{"compound": "WMnPt6", "space_group": "P4/mmm", "system": "compare: mixture", "method": "RPBE against the same mixture relaxed again", "ΔE_RPBE vs. competing-phase mixture [meV/atom]": 46}
{"compound": "monoclinic Rh2SnAs", "space_group": "P21/c", "system": "compare: mixture", "method": "RPBE against the same mixture relaxed again", "ΔE_RPBE vs. competing-phase mixture [meV/atom]": -60}
{"compound": "monoclinic HfTe3", "space_group": "P21/m", "system": "compare: mixture", "method": "RPBE against the same mixture relaxed again", "ΔE_RPBE vs. competing-phase mixture [meV/atom]": 56}
{"compound": "Li3BaAg", "space_group": "P21/m", "system": "compare: mixture", "method": "RPBE against the same mixture relaxed again", "ΔE_RPBE vs. competing-phase mixture [meV/atom]": 25}
{"compound": "cubic CeCu2In", "space_group": "Fm-3m", "system": "compare: mixture", "method": "RPBE against the same mixture relaxed again", "ΔE_RPBE vs. competing-phase mixture [meV/atom]": 1}
{"compound": "tetragonal TiSn2O4", "space_group": "P42/mbc", "system": "compare: mixture", "method": "RPBE against the same mixture relaxed again", "ΔE_RPBE vs. competing-phase mixture [meV/atom]": -37}
{"compound": "rhombohedral Zr5Al2C3", "space_group": "R-3m", "system": "compare: mixture", "method": "RPBE against the same mixture relaxed again", "ΔE_RPBE vs. competing-phase mixture [meV/atom]": 6}